DFT results

Formula & Space group & Case & Theory & Remark & Result \\
\hline
ordered CuInSe$_{1.25}$S$_{0.75}$ & Imm2, orthorhombic & - & r2SCAN+D3(BJ) & doubtful: it includes the strain energy of another functional's geometry & formation energy referenced to the P$\bar{4}$m2 phases of CuInS$_{2}$ and CuInSe$_{2}$ 5.377 meV atom⁻¹ \\
LaAuAl(100) & Imm2, orthorhombic & 6.9 Å thick film & r2SCAN & - & DOS near E$_{F}$ (about ±0.2 eV) 0.736 states/eV per atom \\
Zr$_{2}$RuOsFe$_{2}$Sn$_{2}$ & P$\bar{4}$2m, tetragonal & - & HISS & - & calculated band gap 1.7 eV \\
Sn3Ge9Si2 & P1 & neutral Ge vacancy (site 4 of 9), 28-atom cell & r2SCAN & - & average outward movement of the atoms coordinating the defect site -0.356 Å; largest displacement of a host atom 0.437 Å \\
Sc$_{2}$Pt$_{4}$AlGe(010) & Amm2, orthorhombic & 3.5 Å thick film & HSE06 & - & calculated band gap 0.0 eV \\
LaMn$_{2}$BSi$_{2}$ & P4/mmm, tetragonal & Al-on-Si substitution (AlSi), 1 out of 8 & PBEsol & - & DOS near E$_{F}$ (about ±0.4 eV) 0.592 states/eV per atom; spin polarisation of the electronic states near the Fermi level -18.08 %; total magnetic moment per cell 4.718 μB; maximum local spin moment 0.653 μB \\
BaAg$_{2}$TiF$_{8}$ & P2/m, monoclinic & vanadium-on-Ti substitution, 1 out of 4 & DD-r2SCANH & - & calculated largest spacing between adjacent energy levels near the Fermi level 4.755 eV; calculated gap between the highest occupied and lowest unoccupied levels 4.755 eV; total magnetic moment per cell 1 μB; maximum local spin moment 0.856 μB \\
SrAuAs & P6$_{3}$/mmc, hexagonal & Ge-on-As substitution (GeAs), 1 out of 8 & HSE06 & - & calculated gap between the highest occupied and lowest unoccupied levels 0.000 eV \\
Ta4TiC5 & Immm & (010) surface, 8.8 Å film & vdW-DF-C09 & doubtful: it includes the strain energy of another functional's geometry & specific surface energy 2.2 J/m² \\
CaRuAsF(101) & P4/nmm, tetragonal & 10.8 Å thick film & GAM & doubtful: it includes the strain energy of another functional's geometry & specific surface energy 0.9 J/m² \\
ordered PbS$_{0.5}$Se$_{0.5}$ & Pm, monoclinic & Te-on-S substitution (TeS) (site 1 of 3), 1 out of 12 & mBEEF & doubtful: it includes the strain energy of another functional's geometry & energy of substitution 0.3 eV \\
CoGa$_{2}$Al$_{6}$(10$\bar{1}$0) & P$\bar{6}$2m, hexagonal & 5.9 Å thick film & HSE03 & - & DOS near E$_{F}$ (about ±0.2 eV) 0.365 states/eV per atom \\
RuSnPb & Ima2 & - & LDA+SOC & - & volume 20 A^3/atom \\
DyCd(110) & Pm$\bar{3}$m, cubic & 13.1 Å thick film & PBEsol & - & WF 3.4 eV \\
α-cristobalite GeO2 & P41212 & Ag substituting for Ge, 1 in 8 & r2SCAN & - & ⟨d$_{NN}$⟩ (dopant site, 4-fold coordination) 1.958 Å; volumetric strain based on volume per atom 5.067 % \\
Ni$_{5}$Si$_{2}$ & Cccm, orthorhombic & - & r2SCAN & - & length of lattice vector a 5.656 Å; length of lattice vector b 11.02 Å; length of lattice vector c 4.866 Å \\
Ag$_{4}$Au$_{5}$Cu & P2/m, monoclinic & - & PBEsol & - & formation energy per atom 0.0 eV atom⁻¹ \\
RbNaCdTeSe & Ama2, orthorhombic & - & LDA & doubtful: it includes the strain energy of another functional's geometry & formation energy per atom -0.8 eV atom⁻¹ \\
Sr$_{5}$MgZn$_{2}$ & Fmmm, orthorhombic & Ba-on-Sr substitution (BaSr) (9-fold site), 1 out of 20 & HSE06 & - & DOS near E$_{F}$ (about ±0.4 eV) 0.949 states/eV per atom \\
DyAl$_{3}$ & - & (111)-cut slab, around 7 angstroms thick, outermost dysprosium swapped out for lanthanum & PBEsol & - & DOS near E$_{F}$ (about ±0.2 eV) 1.203 states/eV per atom; maximum local spin moment 4.763 μB \\
ordered Mg$_{0.5}$Cd$_{0.5}$Se$_{0.25}$Te$_{0.75}$ & R3m, rhombohedral & neutral Se self-interstitial (Se$_{\mathrm{i}}$), cell size N$_{atoms}$ = 32 & HSE06 & - & calculated largest spacing between adjacent energy levels near the Fermi level 1.584 eV; calculated gap between the highest occupied and lowest unoccupied levels 1.584 eV \\
ordered GaTe$_{0.25}$Se$_{0.625}$S$_{0.125}$ & P1, triclinic & Bi-on-Te substitution (BiTe) (site 2 of 2), 1 out of 4 & SOGGA & doubtful: the moment doesn't fit the electron count, so bands are partly filled on this k-mesh & total magnetic moment per cell 0.556 μB; maximum local spin moment 0.139 μB \\
MnPt$_{5}$Ni$_{6}$ & Cmmm, orthorhombic & - & GAM & - & magnetic moment 0.8 μB per atom \\
Sr$_{3}$PbO$_{4}$ & Pm$\bar{3}$m, cubic & - & LDA & doubtful: it includes the strain energy of another functional's geometry & formation energy per atom -2.6 eV atom⁻¹ \\
Y8C4Bi & C2/m & - & HSE06 & - & DOS near E$_{F}$ (about ±0.4 eV) 0.562 states/eV per atom \\
SrPdNiGa$_{5}$(010) & Imm2, orthorhombic & 7.1 Å thick film & LDA & - & calculated band gap 0.0 eV \\
TiCo$_{4}$Pt & F$\bar{4}$3m, cubic & Ir-on-Co substitution (IrCo), 1 out of 16 & MACE-MPA-0 (machine-learned potential) & - & energy of substitution 0.1 eV \\
ordered Ta$_{0.5}$Nb$_{0.5}$MoS$_{3.5}$Se$_{0.5}$ & Cm, monoclinic & - & rev-vdW-DF2 & - & volume 19 A^3/atom \\
ordered Hg$_{0.5}$Zn$_{0.5}$S & - & (11$\bar{2}$0)-cut slab, film thickness ~8 Å, plane indexed on the ordered lattice, Te replacing the outermost S atoms & r2SCAN & - & CBM depth below vacuum 3.8 eV \\
KTlO$_{2}$(11$\bar{2}$0) & R$\bar{3}$m, rhombohedral & 8.6 Å thick film & LDA & - & calculated band gap 1.3 eV \\
La$_{2}$PdCu$_{3}$Sn$_{4}$ & C222, orthorhombic & - & HSE03 & - & DOS near E$_{F}$ (about ±0.4 eV) 0.375 states/eV per atom \\
ordered In$_{0.4}$Ga$_{0.6}$P(100) & I$\bar{4}$m2, tetragonal & 7.9 Å thick film & optB88-vdW & doubtful: it includes the strain energy of another functional's geometry & specific surface energy 0.8 J/m² \\